Calculated properties

hexagonal La2O3 (space group P-3m1), Si on La's site next to interstitial H, charge -2, atom: O with 1 Si at 1.72 Å and 3 La at 2.50 to 2.77 Å, 1.7 Å from the defect; r2SCAN; net Bader charge on O in the ground state: -1.55 e; shift in the QTAIM atomic charge of O from its value in the defect-free crystal: -0.19 e
monoclinic hafnium dioxide, Sr(Hf)-Zr(Hf) pair, defect charge of -2; r2SCAN; average partial charge from Bader analysis of 2 oxygen atoms 3.1 Å away from the defect center: -1.33 e; QTAIM charge of a single O atom 3.4 Å away from the defect centre: -1.35 e; QTAIM charge of a single O atom 3.8 Å away from the defect centre: -1.36 e; QTAIM charge of a single O atom 3.9 Å away from the defect centre: -1.34 e; QTAIM charge of a single O atom 4.1 Å away from the defect centre: -1.36 e; QTAIM charge of a single O atom 4.2 Å away from the defect centre: -1.35 e
monoclinic zirconium oxide, C(O)-Ga(Zr) pair, net charge +1, at the O lattice position having 3 Zr atoms 2.05 to 2.16 Å away; r2SCAN; average partial charge from Bader analysis of 2 oxygen atoms 3.1 Å away from the defect center: -1.33 e; QTAIM charge of a single O atom 3.4 Å away from the defect centre: -1.35 e; average partial charge from Bader analysis of 2 oxygen atoms 3.7 Å away from the defect center: -1.32 e; QTAIM charge of a single Zr atom 3.8 Å away from the defect centre: 2.68 e; QTAIM charge of a single O atom 4.0 Å away from the defect centre: -1.36 e; QTAIM charge of a single Zr atom 4.0 Å away from the defect centre: 2.67 e